Computed values

1. omega-phase titanium, -0.5% [0001] uniaxial strain: rMS-RPBEl Fermi velocity averaged over the Fermi surface 2.073 10⁵ m/s, energy difference ΔE with respect to the unstrained lattice 0.475 meV per atom, uniaxial normal stress (compression negative) -1.261 GPa
2. Li-Zn-In compound LiZnIn2 (space group R-3m, rhombohedral): PBEsol (remark: doubtful) Fermi velocity averaged over the Fermi surface 8.930 10⁵ m/s
3. Ru-Cu-Pt-Al compound RuCuPtAl (space group F-43m, cubic): SOGGA Fermi velocity averaged over the Fermi surface 2.582 10⁵ m/s, spin polarization near the Fermi level -12.71 %
4. copper silver antimonide Cu2AgSb (space group P4/mmm, tetragonal): PBEsol (remark: doubtful) Fermi velocity averaged over the Fermi surface 9.691 10⁵ m/s
5. RbPrSe2 (space group R-3m): mBEEF Fermi velocity averaged over the Fermi surface 0.466 10⁵ m/s, spin polarization near the Fermi level 100 %, largest local magnetic moment (spin contribution) 1.954 μB
6. palladium monogermanide (PdGe) (space group Cmcm, orthorhombic): vdW-DF3-opt2 (remark: doubtful) Fermi velocity averaged over the Fermi surface 7.544 10⁵ m/s
7. Ti-Sn compound Ti3Sn (space group Pm-3m, cubic), under biaxial strain of -0.8% in the (001) plane: HSE06 (remark: doubtful) Fermi velocity averaged over the Fermi surface 2.308 10⁵ m/s
8. In-Mo compound InMo (space group P4/nmm, tetragonal): r²SCAN (remark: doubtful) Fermi velocity averaged over the Fermi surface 5.177 10⁵ m/s
9. Mg-Bi compound MgBi (space group P63/mmc, hexagonal): PBEsol Fermi velocity averaged over the Fermi surface 7.165 10⁵ m/s
10. strontium cobalt germanide Sr2CoGe (space group R3m, rhombohedral), uniaxial ε_[0001] = +2%, ε⊥ = 0: SG4 (remark: doubtful) Fermi velocity averaged over the Fermi surface 2.634 10⁵ m/s
11. HfN (space group P63/mmc), -1.5% uniaxial strain along [0001]: LDA (remark: doubtful) Fermi velocity averaged over the Fermi surface 5.001 10⁵ m/s
12. Cr-Ni compound CrNi3 (space group Pmmm, orthorhombic), +1.5% (001) biaxial strain, out-of-plane dimension fixed: PBEsol Fermi velocity averaged over the Fermi surface 2.394 10⁵ m/s, largest local magnetic moment (spin contribution) 0.000 μB, energy difference ΔE with respect to the unstrained lattice 7.884 meV per atom, average in-plane stress (tensile positive) 8.312 GPa, spin polarization near the Fermi level 6.24 %